## P/Rh(211) adlayer system with atomic P, periodic surface cell of 1.07 square nanometres
RPBE//rev-vdW-DF2 results
ΔE_f per adsorbate at 13.1 nm^-2 vs. PH3(g) and H2(g), mean: -1.08 eV

## an adlayer of CN on Mo(321), 1.11 nm² cell
r2SCAN+rVV10//rev-vdW-DF2 results
remark: the surface itself rearranges; a forced packing, past saturation
ΔE_f per adsorbate at θ = 11.7 nm⁻² (ref. CH4(g), NH3(g), H2(g)): 1.63 eV
ΔE_f per adsorbate at θ = 12.6 nm⁻² (ref. CH4(g), NH3(g), H2(g)): 1.85 eV

## layer of Cl adatoms on the (110) surface of CoAl with mixed Al-Co termination, periodic surface cell of 0.91 square nanometres
optB88-vdW//rev-vdW-DF2 results
remark: not checked against measurements; the surface itself rearranges
mean energy of formation per adsorbate from Cl2(g) at 11.0 per nm²: -1.77 eV

## layer of O adatoms on the (111) surface of Al3Sc with mixed Al-Sc termination, periodic surface cell of 1.16 square nanometres
rev-vdW-DF2 results
remark: not checked against measurements; lies above a mixture of thinner and denser layers in rev-vdW-DF2
mean energy of formation per adsorbate from O2(g) at 3.4 per nm²: -4.67 eV
mean energy of formation per adsorbate from O2(g) at 6.9 per nm²: -4.69 eV
mean energy of formation per adsorbate from O2(g) at 10.3 per nm²: -4.75 eV

## NH/Ru(0001), periodic surface cell of 1.02 square nanometres
RPBE//rev-vdW-DF2 results
remark: a forced packing, past saturation
ΔE_f per adsorbate at 16.7 nm^-2 vs. NH3(g) and H2(g), mean: 1.19 eV

## an adlayer of acac on Al/Rh-terminated RhAl(110), 1.77 nm² cell, acac: acetylacetonate
r2SCAN+rVV10//rev-vdW-DF2 results
remark: not checked against measurements
ΔE_f per adsorbate at θ = 4.0 nm⁻² (ref. CH4(g), H2O(g), H2(g)): 5.05 eV
ΔE_f per adsorbate at θ = 4.5 nm⁻² (ref. CH4(g), H2O(g), H2(g)): 5.18 eV

## an adlayer of OH on Si-terminated hexagonal MoSi2(10-11), 1.07 nm² cell
rev-vdW-DF2 results
remark: not checked against measurements; the surface itself rearranges
ΔE_f per adsorbate at 3.7 nm^-2 vs. H2O(g) and H2(g), mean: -1.12 eV
ΔE_f per adsorbate at 7.5 nm^-2 vs. H2O(g) and H2(g), mean: -1.05 eV
ΔE_f per adsorbate at 11.2 nm^-2 vs. H2O(g) and H2(g), mean: -1.06 eV
ΔE_f per adsorbate at 13.1 nm^-2 vs. H2O(g) and H2(g), mean: -1.04 eV
ΔE_f per adsorbate at 15.0 nm^-2 vs. H2O(g) and H2(g), mean: -1.00 eV

## adlayer of Cp on Al/Ni-terminated NiAl(110), periodic surface cell of 1.64 square nanometres
optB88-vdW//rev-vdW-DF2 results
remark: not checked against measurements; a forced packing, past saturation
ΔE_f per adsorbate at 6.1 nm^-2 vs. CH4(g) and H2(g), mean: 6.64 eV

## CH3C adlayer on Al-terminated Al3Ta(110), periodic surface cell of 1.4 square nanometres
r2SCAN+rVV10//rev-vdW-DF2 results
remark: not checked against measurements; the surface itself rearranges; may be too high, as it was run without spin
ΔE_f per adsorbate at 7.2 nm^-2 vs. CH4(g) and H2(g), mean: 2.59 eV
ΔE_f per adsorbate at 12.9 nm^-2 vs. CH4(g) and H2(g), mean: 3.53 eV

## an adlayer of N(CH3)2 on Si/Ti-terminated C54-TiSi2(131) (axes a < b < c), 1.11 nm² cell
RPBE//rev-vdW-DF2 results
remark: not checked against measurements; the surface itself rearranges; a forced packing, past saturation
ΔE_f per adsorbate at θ = 7.2 nm⁻² (ref. CH4(g), NH3(g), H2(g)): 3.80 eV

## an adlayer of CH3O on Si-terminated CoSi2(111), 1.12 nm² cell
r2SCAN+rVV10//rev-vdW-DF2 results
remark: not checked against measurements
ΔE_f per adsorbate at θ = 0.9 nm⁻² (ref. CH4(g), H2O(g), H2(g)): 0.31 eV

## NH2 adlayer/TiSi(210) (Si-terminated, b < c < a), periodic surface cell of 0.97 square nanometres
r2SCAN+rVV10//rev-vdW-DF2 results
remark: not checked against measurements; the surface itself rearranges; at best metastable in rev-vdW-DF2
ΔE_f per adsorbate at 14.4 nm^-2 vs. NH3(g) and H2(g), mean: -0.13 eV